HfTiN2 (P4/mmm), (110) surface, 4.4 Å film by GGA-PBE => density of states within about 0.2 eV of the Fermi level 0.557 states/eV per atom
K2PtC2 (P-3m1), (11-20) surface, 12.7 Å film by DFT-LDA => electron affinity 2.16 eV
Na2ClBr (R-3m), (10-10) surface, 10.8 Å film by HSE03 => calculated smallest direct gap 3.771 eV
W2MoSi6, thin (001)-oriented layer, about 10 Å thick ({100} on the underlying tetragonal axes), with Ta for the outermost W by GGA-PBE => work function 4.85 eV
theta-alumina, (100) surface, 22.9 Å film by HSE06@PBE => calculated smallest direct gap 6.427 eV [experiment: bulk Al2O3 (corundum, R-3c): band gap = 9.1 eV (300 K, normal-incidence specular reflectance)]
MgSiO3 (C2/m), (001) surface, 22.1 Å film by DFT-LDA => electron affinity 3.55 eV
Ti2CN (R-3m), neutral titanium monovacancy, 28-atom cell, from the pure elements by GGA-PBEsol => defect formation energy 6.16 eV
B1 zirconium nitride, carbon replacing nitrogen, 1 in 16 by r²SCAN => lattice constant a 4.596 Å, mean distance from the doped site to its 6 nearest neighbours 2.281 Å, change in volume per atom 0.514 %
Si3GeN4O2 (P1) by SevenNet-0+D3(BJ) (machine-learned potential) => energy of formation -1.48 eV per atom
C54 TiGe2 (Fddd), (001) surface, 11.0 Å film by GGA-PBE => work function 4.10 eV
Si5C3 (P-43m) by GGA-PBEsol (remark: doubtful) => energy of mixing from C and Si in the Fd-3m structure 170.4 meV/atom
CuAl3 (P4/mmm), tin replacing aluminum (next to 12 Al), 1 in 24 by GGA-PBEsol => substitution energy 0.56 eV
SnGeO4 (Cmmm), (100) surface, 9.7 Å film by RPBE (remark: doubtful: it includes the strain energy of another functional's geometry) => surface energy 0.90 J/m²
Hf2SiAs3 (P-4m2), zirconium replacing hafnium, 12.5% Zr by r²SCAN => lattice constant a 3.646 Å, lattice constant c 8.178 Å, mean distance from the doped site to its 9 nearest neighbours 2.814 Å, change in volume per atom 0.399 %
Bi3Se4 (R-3m), Sb substituting for Bi (site 1 of 2), 1 in 12 by PBE+D3 (remark: doubtful) => density of states within about 0.4 eV of the Fermi level 0.336 states/eV per atom
SnSiC2 (P3m1) by PBE0@PBE => calculated widest gap near the Fermi level 2.634 eV, calculated gap between filled and empty levels 2.634 eV
Ga3AsSb2 (P3m1), (11-20) surface, 8.5 Å film by GGA-PBE => electron affinity 3.75 eV
PbSnI6 (R3) by MACE-MPA-0+D3(BJ) (machine-learned potential) => bulk modulus 12 GPa
lithium aluminum disulfide (LiAlS2) (R3m), lead replacing aluminum, 1 in 7 by PW91 => net spin moment of the cell 0.996 μB, largest spin moment on one atom 0.213 μB
NiPtCd2Al8 (P2/m) by GGA-PBEsol => density of states within about 0.4 eV of the Fermi level 0.312 states/eV per atom
ScGaN2 (P3m1), (11-20) surface, 8.4 Å film by HSE => calculated smallest direct gap 2.925 eV
ZrTe2 (P-3m1), neutral Cu interstitial, 27-atom cell by DFT-LDA => density of states within about 0.4 eV of the Fermi level 0.358 states/eV per atom
InGaAlAs3 (P3m1), (11-20) surface, 6.2 Å film by HSE => calculated smallest direct gap 1.200 eV
Mg2AsI (R3m), (11-20) surface, 4.5 Å film by PBE+D3 => calculated smallest direct gap 2.370 eV